Computed values

Task: estimate the r2SCAN+rVV10 result for the reaction [C8H11O2Si]* + Mo(CO)6 → [C8H11O2Si]Mo(CO)5* + CO at a full inhibitor layer of trimethoxy(phenyl)silane (bound by SiPh(OMe)3 + H* → SiC8H11O2* + CH4O; 2.1 per nm²) on amorphous SiO2 with 4.1 OH/nm² (lateral cell area: 1.45 nm²) (remark: one patch of a glass that a learned potential made; the slab has a lower form).
Answer: dTS(Mo–O), reacting atoms 2.92 angstrom and dTS(Mo–C), reacting atoms 2.85 angstrom

Q: What does r2SCAN+rVV10 give for the reaction [C3H7O]* + MoCl5 → Cl* + [C3H7O]MoCl4 at a full inhibitor layer of isopropanol (bound by iPrOH + OH* → C3H7O* + H2O; 3.6 per nm²), less one molecule per cell, on amorphous Al2O3 with 7.2 OH/nm² (lateral cell area: 1.11 nm²) (remark: an unconfirmed saddle; one patch of a glass that a learned potential made; the slab has a lower form)?
A: The dTS(Mo–O), reacting atoms is 1.95 angstrom, the dTS(Cl–Al), reacting atoms is 2.56 angstrom, the dTS(Mo–Cl), reacting atoms is 2.48 angstrom and the dTS(O–Al), reacting atoms is 2.31 angstrom.